{"compound": "La₂AlGe", "space_group": "Amm2, no. 38", "method": "HSE06", "calculated E_gap [eV]": 0.00}
{"compound": "Ga₂AlPSb₂", "space_group": "Imm2, no. 44", "method": "DD-RSH-CAM", "calculated E_gap [eV]": 1.19}
{"compound": "ScRhAu2", "space_group": "I4/mmm", "method": "WC", "calculated E_gap [eV]": 0.00}
{"compound": "Cu₂Si", "space_group": "P-62m, no. 189", "method": "vdW-DF-cx", "calculated E_gap [eV]": 0.00}
{"compound": "K₂Pb₂O₃", "space_group": "I2₁3, no. 199", "method": "DSH+SOC", "calculated E_gap [eV]": 2.36}
{"compound": "Hf₂TiSSe₅", "space_group": "Cm, no. 8", "system": "pressure: 1.5 GPa", "method": "HSE06+D3(BJ)", "calculated E_gap [eV]": 0.32}
{"compound": "ZnAl₄As₄S", "space_group": "R3m, no. 160", "system": "+1.6% biaxial strain parallel to (0001)", "method": "PBEsol", "calculated E_gap [eV]": 1.29}
{"compound": "MgBe2SeS2", "space_group": "Cc", "system": "-2.4% uniaxial strain along [001]", "method": "PBE0-1/3+SOC", "calculated E_gap [eV]": 4.77}
{"compound": "HgZnSe2", "space_group": "Cm", "system": "at 1 GPa", "method": "evGW@r2SCAN", "calculated E_gap [eV]": 0.94}
{"compound": "Li2TiI6", "space_group": "R-3", "method": "rev-vdW-DF2", "calculated E_gap [eV]": 0.85}
{"compound": "ZrTi₂Ni₃Si₃", "space_group": "P3m1, no. 156", "system": "+1.5% biaxial strain parallel to (0001)", "method": "LC-ωPBE", "calculated E_gap [eV]": 4.75}
{"compound": "PH₂F₃", "space_group": "Cmcm, no. 63", "method": "RS-DDH", "calculated E_gap [eV]": 11.75}